Compound  Space group  Case  experiment  Functional  Result
AlNaTe₂  #122  -  -  r²SCAN+rVV10  density 3.84 g/cm³; formation energy ΔE_cp relative to the most competing phases 8 meV per atom; cohesive energy 3.27 eV/atom
ThAg₂Tl₂Te₄  #12  -  -  HSE06  calculated E_g 1.3 eV
KLiCa₂P₂O₈  #147  -  -  r²SCAN  magnetic moment per atom 0.0 Bohr magnetons per atom
InZn₂NaS₄  #166  temperature: 300  -  Boltzmann equation in PET-MAD (on a structure that the potential relaxed and DFT didn't)  phonon mean free path at 50% cumulative lattice thermal conductivity at room temperature (BTE, machine-learning potential) 23.8 nm
Cs₃S₄I₉  #3  -  -  HSE06  calculated lowest direct bandgap 2.67 eV
Rb2K2CdP2  R-3m  -  -  HSE06  calculated lowest direct bandgap 1.60 eV
Mo₂WTe₆  #160  -  -  optB88-vdW  magnetic moment per atom 0.0 Bohr magnetons per atom
Ni₃Zr₃Sb₄  #220  -  -  r²SCAN+rVV10  magnetic moment per atom 0.0 Bohr magnetons per atom
TlSbSe₂  #8  -  TlSbSe2 (monoclinic, P21): band gap 0.82 eV (single crystal)  HSE06  calculated lowest direct bandgap 0.75 eV
NaSbF₆  #225  -  -  the Bethe-Salpeter equation (on r²SCAN's bands)  lowest singlet exciton binding energy from the Bethe–Salpeter equation 3.688 eV; energy of the first bright exciton relative to the lowest singlet exciton 919 meV; total oscillator strength of the lowest bright exciton 2.65 per nm³; E(S_1) − E(T_1) 389.5 meV
MgGeO₃  #12  -  -  r²SCAN  m_h* along the heaviest direction 5.32 m₀; energy separation between the highest and second-highest valence bands at the VBM k-point 0.46 eV; minimum interband spacing to the next-higher band over near-edge electron states 1.86 eV; smallest energy separation to the next band among states near the valence band maximum 0.16 eV; magnitude of the exchange splitting of the conduction band edge 0.00 eV; energy separation between the VBM and the opposite-spin valence band edge 0.00 eV
UBaO₂Br₅F  #1  -  -  r²SCAN  formation energy per atom -2.2 eV/atom
AcB₂C₂  #127  -  -  r²SCAN, at 300 K with vibrations  equilibrium volume at room temperature (r2SCAN + phonons) 12.60 Å^3/atom
Cs₂SiP₂  #72  start: r²SCAN  -  GW (G0W0@r²SCAN)  calculated E_g 2.6 eV
RbBSe2  C2/c  -  -  r²SCAN+rVV10  mean refractive index change per unit pressure 44.73 10⁻³ per GPa; highest photoelastic stress coefficient 37.6 per TPa; maximum M_2 (longitudinal acoustic mode) 91.08 10⁻¹⁵ s³/kg; maximum n⁷p²/(ρv) for Brillouin scattering 1093.4 10⁻⁹ m² s/kg
OsLa₄I₄  #15  -  -  r²SCAN  formation energy per atom -1.2 eV/atom